Simulation summary

| Compound | Space group | System | Functional | Result |
|---|---|---|---|---|
| PtSSe | - | sheet, two layers, parallel, Se over S | PBE+D3(BJ) | theoretical smallest direct gap 0.997 eV |
| KAlF₄ | I4̄m2, no. 119 | - | r²SCAN | electron effective mass 0.58 m_e |